r2SCANh predicts that Zn2HfSnW2O12 (Pnc2) has a magnetic moment per atom of 0.0 μB/atom.
r2SCAN gives V3Mn4C5 (P-3m1) a magnetic moment per atom of 0.0 μB/atom.
r2SCAN predicts that Nb4BN2 (Cmcm) has a magnetic moment per atom of 0.0 μB/atom.
r2SCAN gives Nd2PdPb (P21/m) (remark: 4f moments left out) a magnetic moment per atom of 0.0 μB/atom.
r2SCAN predicts that Co5Ge (C2/m) has a magnetic moment per atom of 1.5 μB/atom.
r2SCAN gives PaNiAg4 (P21/m) a magnetic moment per atom of 0.0 μB/atom.
r2SCAN gives In2B3 (C2/m) a magnetic moment per atom of 0.0 μB/atom.
r2SCAN+rVV10 predicts that GaHF4 (P21/c) has a magnetic moment per atom of 0.0 μB/atom.
r2SCAN predicts that CuGaO3 (C2/m) has a magnetic moment per atom of 0.0 μB/atom.
r2SCAN+rVV10 gives RbCdAs (Pnma) a magnetic moment per atom of 0.0 μB/atom.
r2SCAN+rVV10 predicts that CaSnN2 (Fdd2) has a magnetic moment per atom of 0.0 μB/atom.
r2SCAN+U+rVV10 predicts that CrSnSeO4 (R-3m) (remark: the magnetic order is undecided) has a magnetic moment per atom of 0.4 μB/atom.